First-principles data

When Ca<sub>Sb</sub> in orthorhombic Sb<sub>2</sub>Se<sub>3</sub> (4c site, 6-fold coordinated by selenium, average site–Se distance 2.95 Å) is calculated with hybrid DFT (HSE06), the shortest Ca–Se separation, defect charge +1 is 2.93 angstrom, the Ca displacement from the ideal lattice site, charge state +1 is 0.68 angstrom, the shortest Ca–Se separation, defect charge -1 is 2.92 angstrom and the Ca displacement from the ideal lattice site, charge state -1 is 0.32 angstrom.